{"compound": "BaPt2Te3", "space_group": "P41212", "method": "PBE", "heat of formation [eV atom⁻¹]": -0.78}
{"compound": "demicheleite-(Br) (BiSBr)", "space_group": "Pnma", "method": "CHGNet 0.3.0+D3(BJ) (machine-learned potential)", "remark": "doubtful: it relaxed to a cell whose proportions differ from the given one's by over 8%", "lowest optical phonon frequency at Γ (imaginary shown as negative) [cm⁻¹]": 25.32}
{"compound": "Ti6GaAs", "space_group": "P-6m2", "system": "+2% (0001) biaxial strain, out-of-plane dimension fixed", "method": "PBEsol", "density of states N(E) averaged over approximately EF ± 0.2 eV [states/eV per atom]": 0.925, "mean in-plane stress (negative in compression) [GPa]": 5.767}
{"compound": "zinc-blende Si0.5Ge0.5", "space_group": "F-43m", "system": "pressure: 4 GPa", "method": "HSEsol", "calculated band gap [eV]": 0.99, "lab value": "Si0.5Ge0.5 (alloy, amorphous): optical gap 1.45 eV (film, hydrogenated a-Si,Ge:H, about 50 at.% Ge, glow discharge, Tauc plot)"}
{"compound": "ScTaO4", "space_group": "P-4m2", "method": "r²SCAN", "heat of formation [eV atom⁻¹]": -3.34}
{"compound": "NaHZr2O5", "space_group": "Cm", "method": "PBE+D3(BJ)", "average electron effective mass [m₀]": 1.33}
{"compound": "Ca2TiMnO6", "space_group": "P4/mmm", "method": "PBE", "remark": "not the ground state", "magnetic moment per atom [Bohr magnetons per atom]": 0.30}
{"compound": "Co2Ag", "space_group": "I4/mmm", "system": "-3.6% (001) biaxial strain, out-of-plane dimension fixed", "method": "PBEsol", "magnetic moment per atom [Bohr magnetons per atom]": 1.01}